Formula & Space group & System & Theory & Result \\
\hline
ScPt6In & P4/mmm, #123 & - & r2SCAN+SOC & density of electronic states g(E) within roughly 0.2 eV on either side of the Fermi level 0.664 states/eV per atom \\
cubic rhenium trioxide & - & uniaxially strained by +1.5% along [111], zero transverse strain & PBEsol+SOC & density of electronic states g(E) within roughly 0.2 eV on either side of the Fermi level 0.223 states/eV per atom; avg. Fermi velocity vF 8.285 10⁵ m/s \\
TaPt2 & Cmcm & +1.5% shear strain between [001] and [100] & LDA & density of electronic states g(E) within roughly 0.2 eV on either side of the Fermi level 0.414 states/eV per atom \\
Ti2CdN & Cmcm & on the lattice of Zr2CdN & r2SCAN & density of electronic states g(E) within roughly 0.2 eV on either side of the Fermi level 0.731 states/eV per atom \\